Calculated properties

Q: What does r²SCAN give for a (110) slab of Ca3GaZn2 in P4/mmm (d_slab = 10.2 Å)?
A: The E_surf is 0.71 J/m².

Q: What does LDA give for the (100) surface of Cs2PdHgCl6 in I4/mmm (14.8 Å film) (remark: doubtful: it includes the strain energy of another functional's geometry)?
A: The E_surf is 0.21 J/m².

Q: What does HSE06 give for a (10-10) slab of NiSi2Sr in R-3m (d_slab = 5.6 Å) (remark: doubtful: it includes the strain energy of another functional's geometry)?
A: The E_surf is 1.27 J/m².

Q: What does r²SCAN give for a (11-20) slab of Mo2N4TiV in P3m1 (d_slab = 7.0 Å)?
A: The E_surf is 2.57 J/m².

Q: What does r²SCAN+rVV10+SOC give for the (110) surface of Cs2RbGaF6 in Fm-3m (12.9 Å film) (remark: doubtful: it includes the strain energy of another functional's geometry)?
A: The E_surf is 0.43 J/m².

Q: What does r²SCAN give for a (110) slab of Al3Zn in P4/mmm (d_slab = 10.0 Å)?
A: The E_surf is 1.00 J/m².

Task: estimate the r²SCAN+SOC result for a (10-10) slab of Pt3Sc2Sn in P-3m1 (d_slab = 4.0 Å) (remark: doubtful: it includes the strain energy of another functional's geometry).
Answer: E_surf 1.34 J/m²

Task: estimate the mBEEF result for the (11-20) surface of SrPtPdO6 in P312 (10.4 Å film) (remark: doubtful: it includes the strain energy of another functional's geometry).
Answer: E_surf 1.27 J/m²

Task: estimate the GGA-PBEsol result for the (110) surface of TiMn2Sb in Fm-3m (6.4 Å film) (remark: doubtful).
Answer: E_surf 1.95 J/m²

Q: What does HSE06 give for a (010) slab of Pb3Se2SnTe2 in Cm (d_slab = 8.8 Å)?
A: The E_surf is 0.20 J/m².

Q: What does optB88-vdW give for a (111) slab of Pd (palladium) (d_slab = 8.9 Å)?
A: The E_surf is 1.67 J/m².
Experiment gives Pd (fcc, Fm-3m) a mean surface energy of 2.1 J/m².

Q: What does PET-MAD-S 1.6 (machine-learned potential) give for the (10-11) surface of SrMg2Cu2Sn2 in R-3m (11.5 Å film)?
A: The E_surf is 1.25 J/m².